{"formula": "NaBaP", "sg": "P4/nmm", "xc": "PET-OMat-S (machine-learned potential)", "VRH shear modulus G [GPa]": 18.92, "Hill-averaged Young's modulus [GPa]": 47.38, "c11 [GPa]": 62.57, "c12 [GPa]": 14.41, "c13 [GPa]": 21.72, "c33 [GPa]": 46.99}
{"formula": "CdMgSSe", "sg": "R3m", "case": "ε_biax = +1.5% in the (0001) plane, all other strains zero", "xc": "HSE", "calculated direct gap Eg,dir [eV]": 2.136}
{"formula": "La2Zn3NiAl2", "sg": "P3m1", "xc": "HSE", "D(E) averaged from about 0.2 eV below to about 0.2 eV above EF [states/eV per atom]": 0.557}
{"formula": "MgZnS2", "sg": "I-42d", "case": "ε_[110] = +3%, uniaxial", "xc": "MS1", "calculated direct gap Eg,dir [eV]": 3.348}
{"formula": "CaF2-type platinum dialuminide", "case": "ε_[001] = -1.2%, uniaxial", "xc": "HSE12s", "remark": "without LO-TO splitting", "highest Γ-point phonon frequency [cm-1]": 309}
{"formula": "Ga6Se5S", "sg": "P3m1", "case": "pressurized to 3 GPa", "xc": "MACE-MPA-0+D3(BJ) (machine-learned potential)", "remark": "without LO-TO splitting", "highest Γ-point phonon frequency [cm-1]": 325}
{"formula": "L12 TiCo3", "case": "(110) biaxial strain, ε = -1.2%", "xc": "r²SCAN", "remark": "doubtful", "D(E) averaged from about 0.2 eV below to about 0.2 eV above EF [states/eV per atom]": 0.809, "average Fermi velocity [10⁵ m/s]": 2.863, "spin polarisation near the Fermi level [%]": -92.11, "largest on-site spin moment [μ_B]": 1.314, "strain energy [meV/atom]": 4.081, "mean biaxial stress (tension positive) [GPa]": -4.854}
{"formula": "GaAl2P2Sb", "sg": "I-4m2", "xc": "SCAN", "V/N [A^3/atom]": 23.1}
{"formula": "Sc2YAlN4", "sg": "P3m1", "xc": "SevenNet-l3i5 (machine-learned potential)", "lowest zone-center optical phonon frequency (negative if imaginary) [cm-1]": 108.0}
{"formula": "Nb3W", "sg": "Fm-3m", "xc": "SOGGA", "elastic-constant Debye temperature TD [K]": 284.2}
{"formula": "Hg4S3Se", "sg": "I4/mmm", "case": "in the unit cell of Cd4S3Se", "xc": "DFT-LDA", "D(E) averaged from about 0.2 eV below to about 0.2 eV above EF [states/eV per atom]": 0.474}
{"formula": "alpha-cristobalite silica", "case": "ε_biax = +2% in the (110) plane, all other strains zero", "xc": "GGA-PBEsol", "strain energy [meV/atom]": 1.507, "mean biaxial stress (tension positive) [GPa]": 0.801}
{"formula": "Pd2Au2Zn", "sg": "I4/mmm", "xc": "r²SCAN", "lowest zone-center optical phonon frequency (negative if imaginary) [cm-1]": 65.99}
{"formula": "CaRh2GeP", "sg": "I4mm", "xc": "PBEsol+DMFT", "calculated Eg [eV]": 0.00}
{"formula": "L12 VPd3", "case": "(111) biaxial strain, ε = +2.4%", "xc": "MEAM (force field)", "remark": "not the ground state; without LO-TO splitting", "highest Γ-point phonon frequency [cm-1]": 264}
{"formula": "MoRu2Zn", "sg": "Fm-3m", "case": "pressurized to 10 GPa", "xc": "r²SCAN", "D(E) averaged from about 0.2 eV below to about 0.2 eV above EF [states/eV per atom]": 0.199, "average Fermi velocity [10⁵ m/s]": 5.136}